We ran r²SCAN on LaRh₆Si₄ [P6̄m2] and found that its elastic stiffness C11 is 334 GPa, its elastic stiffness C12 is 128 GPa, its elastic stiffness C13 is 166 GPa, its elastic stiffness C33 is 306 GPa and its elastic stiffness C44 is 106 GPa.
We ran r²SCAN on Y2MnAl3 [R-3m] and found that its elastic stiffness C11 is 162 GPa, its elastic stiffness C12 is 36.2 GPa, its elastic stiffness C13 is 38.5 GPa, its elastic stiffness C33 is 161 GPa, its elastic stiffness C44 is 59.9 GPa and its elastic stiffness C14 is -3.2 GPa.
We ran r2SCAN+U on Sr₂Ni(SeO₃)₃ [P1̄] and found that its elastic stiffness C44 is 27.8 GPa, its elastic stiffness C55 is 34.0 GPa, its elastic stiffness C66 is 27.6 GPa, its elastic stiffness C14 is 0.8 GPa, its elastic stiffness C15 is -0.5 GPa and its elastic stiffness C16 is 2.4 GPa.
When Ba₄SnS₅ [I4] is calculated with r2SCAN+rVV10, the elastic stiffness C16 is -11.0 GPa.